Crystal; Symmetry; Case; Method; Remark; Result
Lu2Ni2In intermetallic; Cmmm; r2SCAN structure, axes c < a < b; r2SCAN with spin–orbit coupling + Boltzmann transport with a constant mean free path; "the same calculation in r2SCAN missed its lab check; so anisotropic that a polycrystal's value can lie far from the mean"; "apparent charge-carrier density from the modulus of the mean Hall constant at 295 K 5.34 ×10²² cm⁻³; ratio of Hall mobility to mean free path (in nm) at 295 K 0.868 cm²/(V s)"
Mg3Ni2Ga intermetallic; Fd-3m; r2SCAN structure; LAK + Boltzmann transport with a constant mean free path; the same calculation in r2SCAN missed its lab check; "apparent charge-carrier density from the modulus of the mean Hall constant at 295 K 14.0 ×10²² cm⁻³; ratio of Hall mobility to mean free path (in nm) at 295 K 0.302 cm²/(V s)"
ThMn12-type Be12Ti; -; r2SCAN structure; HSE06 + Boltzmann transport with a constant mean free path; "the same calculation in r2SCAN missed its lab check; so anisotropic that a polycrystal's value can lie far from the mean"; "apparent charge-carrier density from the modulus of the mean Hall constant at 295 K 2.03 ×10²² cm⁻³; ratio of Hall mobility to mean free path (in nm) at 295 K 2.47 cm²/(V s)"
C15 ZrMo2; Fd-3m; r2SCAN structure; PBEsol + Boltzmann transport with a constant mean free path; the same calculation in r2SCAN missed its lab check; "apparent charge-carrier density from the modulus of the mean Hall constant at 295 K 23.5 ×10²² cm⁻³; ratio of Hall mobility to mean free path (in nm) at 295 K 0.226 cm²/(V s)"
tantalum nitride (Ta4N5); I4/m; r2SCAN structure; r2SCAN + Boltzmann transport with a constant mean free path; "this method missed its lab check; so anisotropic that a polycrystal's value can lie far from the mean"; apparent charge-carrier density from the modulus of the mean Hall constant at 295 K 1.00 ×10²² cm⁻³
NiSi2P3; Imm2; r2SCAN structure, axes a < c < b; LAK + Boltzmann transport with a constant mean free path; "the same calculation in r2SCAN missed its lab check; so anisotropic that a polycrystal's value can lie far from the mean"; "apparent charge-carrier density from the modulus of the mean Hall constant at 295 K 0.267 ×10²² cm⁻³; ratio of Hall mobility to mean free path (in nm) at 295 K 6.24 cm²/(V s)"
lanthanum rhodium silicide (LaRhSi3); I4mm; r2SCAN structure; r2SCAN with spin–orbit coupling + Boltzmann transport with a constant mean free path; the same calculation in r2SCAN missed its lab check; "apparent charge-carrier density from the modulus of the mean Hall constant at 295 K 5.77 ×10²² cm⁻³; ratio of Hall mobility to mean free path (in nm) at 295 K 0.627 cm²/(V s)"
titanium ruthenium phosphide (TiRuP); P-62m; r2SCAN structure; PBEsol + Boltzmann transport with a constant mean free path; "the same calculation in r2SCAN missed its lab check; so anisotropic that a polycrystal's value can lie far from the mean"; "apparent charge-carrier density from the modulus of the mean Hall constant at 295 K 1.39 ×10²² cm⁻³; ratio of Hall mobility to mean free path (in nm) at 295 K 3.12 cm²/(V s)"
YGa2; P6/mmm; r2SCAN structure; HSE06 + Boltzmann transport with a constant mean free path; "the same calculation in r2SCAN missed its lab check; the lattice has imaginary phonons at 295 K in one or more functionals"; "apparent charge-carrier density from the modulus of the mean Hall constant at 295 K 8.46 ×10²² cm⁻³; ratio of Hall mobility to mean free path (in nm) at 295 K 0.475 cm²/(V s)"
MoNi3; Pmmn; r2SCAN structure, axes a < c < b; PBEsol + Boltzmann transport with a constant mean free path; "the same calculation in r2SCAN missed its lab check; so anisotropic that a polycrystal's value can lie far from the mean"; "apparent charge-carrier density from the modulus of the mean Hall constant at 295 K 8.25 ×10²² cm⁻³; ratio of Hall mobility to mean free path (in nm) at 295 K 0.736 cm²/(V s)"
Sr2Rh intermetallic; Fm-3m; r2SCAN structure; r2SCAN + Boltzmann transport with a constant mean free path; "this method missed its lab check; the lattice has imaginary phonons at 295 K in one or more functionals"; "apparent charge-carrier density from the modulus of the mean Hall constant at 295 K 6.01 ×10²² cm⁻³; ratio of Hall mobility to mean free path (in nm) at 295 K 0.620 cm²/(V s)"
magnesium iridium zinc boride (Mg2Ir5ZnB2); P4/mbm; r2SCAN structure; HSE06 + Boltzmann transport with a constant mean free path; "the same calculation in r2SCAN missed its lab check; so anisotropic that a polycrystal's value can lie far from the mean"; "apparent charge-carrier density from the modulus of the mean Hall constant at 295 K 7.18 ×10²² cm⁻³; ratio of Hall mobility to mean free path (in nm) at 295 K 0.686 cm²/(V s)"
SrIn; Fdd2; r2SCAN structure, axes c < a < b; r2SCAN with spin–orbit coupling + Boltzmann transport with a constant mean free path; "the same calculation in r2SCAN missed its lab check; its Fermi surface is small, so slight doping could change this greatly; so anisotropic that a polycrystal's value can lie far from the mean"; "apparent charge-carrier density from the modulus of the mean Hall constant at 295 K 0.404 ×10²² cm⁻³; ratio of Hall mobility to mean free path (in nm) at 295 K 1.01 cm²/(V s)"
tantalum nitride (Ta5N6); P6_3/mcm; r2SCAN structure; PBEsol + Boltzmann transport with a constant mean free path; the same calculation in r2SCAN missed its lab check; "apparent charge-carrier density from the modulus of the mean Hall constant at 295 K 1.18 ×10²² cm⁻³; ratio of Hall mobility to mean free path (in nm) at 295 K 3.00 cm²/(V s)"
AlB2-type TaB2; P6/mmm; r2SCAN structure; HSE06 + Boltzmann transport with a constant mean free path; the same calculation in r2SCAN missed its lab check; "apparent charge-carrier density from the modulus of the mean Hall constant at 295 K 5.57 ×10²² cm⁻³; ratio of Hall mobility to mean free path (in nm) at 295 K 1.95 cm²/(V s)"
lanthanum copper germanide (La2CuGe6); Amm2; r2SCAN structure, axes b < a < c; HSE06 + Boltzmann transport with a constant mean free path; "the same calculation in r2SCAN missed its lab check; so anisotropic that a polycrystal's value can lie far from the mean"; "apparent charge-carrier density from the modulus of the mean Hall constant at 295 K 0.587 ×10²² cm⁻³; ratio of Hall mobility to mean free path (in nm) at 295 K 4.02 cm²/(V s)"
barium copper arsenide (BaCu6As2); P4/mmm; r2SCAN structure; r2SCAN with spin–orbit coupling + Boltzmann transport with a constant mean free path; the same calculation in r2SCAN missed its lab check; "apparent charge-carrier density from the modulus of the mean Hall constant at 295 K 2.15 ×10²² cm⁻³; ratio of Hall mobility to mean free path (in nm) at 295 K 1.67 cm²/(V s)"
Chevrel-phase Mo6TlSe8; -; r2SCAN structure; HSE06 + Boltzmann transport with a constant mean free path; the same calculation in r2SCAN missed its lab check; "apparent charge-carrier density from the modulus of the mean Hall constant at 295 K 1.00 ×10²² cm⁻³; ratio of Hall mobility to mean free path (in nm) at 295 K 1.21 cm²/(V s)"
YAl intermetallic; Pm-3m; r2SCAN structure; r2SCAN + Boltzmann transport with a constant mean free path; this method missed its lab check; "apparent charge-carrier density from the modulus of the mean Hall constant at 295 K 1.44 ×10²² cm⁻³; ratio of Hall mobility to mean free path (in nm) at 295 K 1.89 cm²/(V s)"
RhZn; Pm-3m; r2SCAN structure; r2SCAN with spin–orbit coupling + Boltzmann transport with a constant mean free path; the same calculation in r2SCAN missed its lab check; "apparent charge-carrier density from the modulus of the mean Hall constant at 295 K 3.79 ×10²² cm⁻³; ratio of Hall mobility to mean free path (in nm) at 295 K 2.25 cm²/(V s)"
Hf2Al3; Fdd2; r2SCAN structure, axes c < a < b; PBEsol + Boltzmann transport with a constant mean free path; the same calculation in r2SCAN missed its lab check; "apparent charge-carrier density from the modulus of the mean Hall constant at 295 K 1.35 ×10²² cm⁻³; ratio of Hall mobility to mean free path (in nm) at 295 K 2.47 cm²/(V s)"
LiPd2Sn intermetallic; Fm-3m; r2SCAN structure; r2SCAN with spin–orbit coupling + Boltzmann transport with a constant mean free path; "the same calculation in r2SCAN missed its lab check; the lattice has imaginary phonons at 295 K in one or more functionals"; "apparent charge-carrier density from the modulus of the mean Hall constant at 295 K 114 ×10²² cm⁻³; ratio of Hall mobility to mean free path (in nm) at 295 K 0.0662 cm²/(V s)"
Sc4BCl6; Pbam; r2SCAN structure, axes c < a < b; PBEsol + Boltzmann transport with a constant mean free path; "the same calculation in r2SCAN missed its lab check; so anisotropic that a polycrystal's value can lie far from the mean"; "apparent charge-carrier density from the modulus of the mean Hall constant at 295 K 0.201 ×10²² cm⁻³; ratio of Hall mobility to mean free path (in nm) at 295 K 6.04 cm²/(V s)"
hexagonal Laves phase Os2Y; -; r2SCAN structure; r2SCAN + Boltzmann transport with a constant mean free path; this method missed its lab check; "apparent charge-carrier density from the modulus of the mean Hall constant at 295 K 4.73 ×10²² cm⁻³; ratio of Hall mobility to mean free path (in nm) at 295 K 1.26 cm²/(V s)"
La2MgNi2 intermetallic; P4/mbm; r2SCAN structure; PBEsol + Boltzmann transport with a constant mean free path; the same calculation in r2SCAN missed its lab check; "apparent charge-carrier density from the modulus of the mean Hall constant at 295 K 8.26 ×10²² cm⁻³; ratio of Hall mobility to mean free path (in nm) at 295 K 0.431 cm²/(V s)"
K6ZnBi5; Pmmn; r2SCAN structure, axes a < c < b; PBEsol + Boltzmann transport with a constant mean free path; "the same calculation in r2SCAN missed its lab check; without dispersion, so weakly bound layers or chains may lie too far apart; its Fermi surface is small, so slight doping could change this greatly; the mean Hall coefficient's sign depends on the scattering that is assumed; so anisotropic that a polycrystal's value can lie far from the mean; numerically unsure, as it hardly conducts in one direction"; apparent charge-carrier density from the modulus of the mean Hall constant at 295 K 0.0504 ×10²² cm⁻³
La3AlC; Pm-3m; r2SCAN structure; LAK + Boltzmann transport with a constant mean free path; the same calculation in r2SCAN missed its lab check; "apparent charge-carrier density from the modulus of the mean Hall constant at 295 K 1.36 ×10²² cm⁻³; ratio of Hall mobility to mean free path (in nm) at 295 K 1.02 cm²/(V s)"
SrZn5 intermetallic; Pnma; r2SCAN structure, axes b < c < a; r2SCAN with spin–orbit coupling + Boltzmann transport with a constant mean free path; the same calculation in r2SCAN missed its lab check; "apparent charge-carrier density from the modulus of the mean Hall constant at 295 K 1.80 ×10²² cm⁻³; ratio of Hall mobility to mean free path (in nm) at 295 K 1.75 cm²/(V s)"
Ti2Cu; I4/mmm; r2SCAN structure; LAK + Boltzmann transport with a constant mean free path; the same calculation in r2SCAN missed its lab check; "apparent charge-carrier density from the modulus of the mean Hall constant at 295 K 1.34 ×10²² cm⁻³; ratio of Hall mobility to mean free path (in nm) at 295 K 2.55 cm²/(V s)"
LaIr5 intermetallic; P6/mmm; r2SCAN structure; LAK + Boltzmann transport with a constant mean free path; the same calculation in r2SCAN missed its lab check; "apparent charge-carrier density from the modulus of the mean Hall constant at 295 K 3.95 ×10²² cm⁻³; ratio of Hall mobility to mean free path (in nm) at 295 K 2.03 cm²/(V s)"
BaPt2Ga2 intermetallic; P2_1/c; r2SCAN structure, axes b < c < a; r2SCAN with spin–orbit coupling + Boltzmann transport with a constant mean free path; "the same calculation in r2SCAN missed its lab check; so anisotropic that a polycrystal's value can lie far from the mean"; "apparent charge-carrier density from the modulus of the mean Hall constant at 295 K 1.30 ×10²² cm⁻³; ratio of Hall mobility to mean free path (in nm) at 295 K 1.32 cm²/(V s)"
RbAu4In6 intermetallic; P-6m2; r2SCAN structure; HSE06 + Boltzmann transport with a constant mean free path; the same calculation in r2SCAN missed its lab check; "apparent charge-carrier density from the modulus of the mean Hall constant at 295 K 1.59 ×10²² cm⁻³; ratio of Hall mobility to mean free path (in nm) at 295 K 2.25 cm²/(V s)"